DFT results

HSE06, on the structure from r2SCAN, of the electrons alone, at long wavelengths predicts that CdCN2 in R-3m has a Δn (HSE06) of 0.631 and a n (HSE06) of 1.997.
HSE06, on the structure from r2SCAN, of the electrons alone, at long wavelengths predicts that NaTaO3 in R-3 has a Δn (HSE06) of 0.288 and a n (HSE06) of 1.830.
HSE06, on the structure from r2SCAN, of the electrons alone, at long wavelengths predicts that BiTaOF6 in No. 4 has a Δn (HSE06) of 0.112 and a n (HSE06) of 1.617.
HSE06, on the structure from r2SCAN+rVV10, of the electrons alone, at long wavelengths gives copper gold sulfide (CuAu3S2) in No. 166 a Δn (HSE06) of 0.106 and a n (HSE06) of 2.486.